Calculated properties

compound, case, functional, remark, "adsorption energy prior to reaction, negative for binding [eV]", E_rxn (product vs. separated reactants) [eV]
Cl-covered Si(001)-2×1, "reaction GeH2(g) + Cl* → GeH2Cl* (insertion in a surface bond) at a surface Ge atom next to Si, 2.36 nm² cell", RPBE//r2SCAN+rVV10, not checked against measurements, 0.17, -1.23